DFT results

## low-cristobalite SiO$_{2}$(101) surface with 4.9 F per 100 Å², etch step (*O)3SiF + H(g) → (*O)2SiHF + *O• (H• breaking the Si-O back bond, from the Si side), 1.63 nm² supercell
r2SCAN+rVV10 results
remark: the saddle may be that of another motion; so low a frequency is only rough
lower bound on the imaginary frequency of the transition state: 67 cm-1

## monoclinic IGZO (InGaZnO$_{4}$) (space group P2/m), Vac$_{Zn}$ defect, ordered cations, spin moment of 0 μB in the 0 charge state and 1 μB in the -1 charge state, with the 0 state in a metastable geometry
DD-r2SCAN results
remark: one charge is never the lowest (negative U); may be a broken-symmetry spin state
configuration-coordinate difference ΔQ between the q = 0 and q = -1 equilibrium geometries: 3.33 amu^½ Å
largest shift in atomic position between the relaxed 0 and -1 charge states: 0.22 angstrom

## clean (110) surface of GaAs, Cl atom (in Cl3Si; bonded to Si; one of 3 alike) of reacted SiCl4 (split into Cl3Si (on As) and Cl (on Ga)), surface coverage 0.74 nm⁻²
r2SCAN on r2SCAN+rVV10 geometries results
remark: other products may be lower
ground-state QTAIM charge of Cl: -0.74 e
atoms-in-molecules (AIM) charge on Cl with the core vacancy present and its charge counted: -0.03 e
adsorbate Bader electron gain in the core-hole state (overstates charge transfer): 0.38
CLS_max − CLS_min for Cl 2p3/2 over like atoms (initial state): 0.36 eV

## monoclinic hafnium dioxide (space group P2$_{1}$/c), S$_{O}$ defect, -1 charge state, spin-1/2, at the O site with 3 Hf neighbors at an average distance of 2.08 Å, near-C1 symmetry
PBEsol on HSE06 geometries results
sum of Hf atomic spin populations: 0.65 electrons
sum of O atomic spin populations: 0.34 electrons
sum of S atomic spin populations: 0.01 electrons

## Ni at the Σ5 [001] symmetric tilt grain boundary with (210) boundary plane in fcc Rh, on Rh sites, solute coverage 6.19 atoms/nm²
PBEsol + Landauer transport results
remark: the same calculation in r2SCAN missed its lab check on pure metals' clean boundaries; the solute changed the boundary's structure; what a magnetic solute adds depends strongly on the functional; the functionals differ on the solute's moment; may not be converged; its magnetic state is unsure
additional specific resistance due to the solute: 0.088 fΩ m²
resistance-area product: 0.406 fΩ m²
electron reflection coefficient R (mean): 48.7 %
Landauer–Büttiker conductance per unit area: 1.201 ×10¹⁵ S/m²

## RuO$_{2}$_ads on ruthenium (10$\bar{1}$1)
optB88-vdW//rev-vdW-DF2 results
remark: the same calculation in rev-vdW-DF2 missed its lab check on binding energies
harmonic Gibbs free energy of adsorption at 10 Pa and 200 °C: -4.71 eV
harmonic Gibbs free energy of adsorption at 10 Pa and 300 °C: -4.43 eV
harmonic Gibbs free energy of adsorption at 10 Pa and 400 °C: -4.15 eV

## chlorine-passivated (2×1) reconstruction of the silicon (001) surface, outside the reaction site, reaction GeH3CH3(g) → GeH2CH3* + H* (dissociative adsorption) at the two atoms of one dimer (bare Si and bare Si), surface cell area 2.36 nm²
RPBE//r2SCAN+rVV10 results
remark: not checked against measurements
adsorption energy prior to reaction, negative for binding: -0.19 eV
energy of reaction, from isolated reactants to product: -1.79 eV

## SiO$_{2}$ on (110)-oriented Si, Si atom (bonded to 3 Si at 2.35 to 2.37 Å; 0.0 Å from the defect's centre; 0.6 Å into the Si from the interface) at a Si dangling bond (backed by three Si, a centre of the Pb family) (charge -1; 0.6 Å into the Si from the interface) in a stack
r2SCAN ΔSCF on HSE06 geometries results
remark: atoms' shifts narrowly missed their lab check; one small model of the interface; the frozen core made Si's shifts 12% too large in test molecules
Si 2p binding energy shift with respect to the average in the interior of defect-free silicon: -1.50 eV

## clean, unfunctionalized surface of amorphous Al$_{2}$O$_{3}$, reaction Ru(EtCp)2 → Ru(EtCp)* + EtCp* (Ru(EtCp)2 = bis(ethylcyclopentadienyl)ruthenium), in-plane cell area 1.11 nm², pressure of the gas 10 Pa
transition-state theory on ωB97M-V//r2SCAN+rVV10 results
remark: r2SCAN+rVV10 missed its lab check on sticking probabilities; one patch of a glass that a learned potential made; the saddle covers only part of the step
log10 of the reverse rate constant in s⁻¹ at 250 °C: 8.6

## reaction MoCp2Cl* → MoCpCl* + (Cp)* on Mo(110)
harmonic transition-state theory on rev-vdW-DF2 results
remark: this method missed its lab check on barriers; further bonds break past the saddle
log10(k$_{1}$/s⁻¹), forward step, T = 200 °C: 6.9
log10(k$_{1}$/s⁻¹), forward step, T = 300 °C: 8.1
log10(k$_{1}$/s⁻¹), forward step, T = 400 °C: 8.9
log10 of the backward rate constant in site⁻¹ s⁻¹ at 300 °C and unit coverages: 4.2